Simulation summary

formula	case	method	remark	N 1s core ionization energy (relative to the vacuum level of the surface with no adsorbate, calibrated using one experimental peak) [eV]
amorphous HfO2 surface with F at an areal density of 6.7 atoms/nm²	N atom (bonded to 3 H, and to Hf of the surface; donating an H bond to F) of intact adsorbed NH3, 0.84 nm⁻² coverage	HSE06 ΔSCF on r²SCAN+rVV10 geometries	its lab check passed, but had no case like this; one small patch, and a learned potential made the glass; the surface is metastable, as it has a lower form; a bond of the surface opens	406.46